DFT results

Calculations on a Ga atom (bonded to 4 O; 3.50 Å from the defect) at an O vacancy (charge +2; the missing O was bonded to 2 In, 1 Ga and 1 Zn; nearest metals In at 2.4 Å, In at 2.5 Å, Zn at 2.5 Å, Ga at 2.9 Å and Ga at 3.4 Å) in a-InGaZnO4 cooled at a rate of 3 × 10¹² K/s with HSE06 on r²SCAN geometries (remark: such values missed their lab check; a learned potential made the glass) yield a ⁷¹Ga C_Q of 17.4 MHz.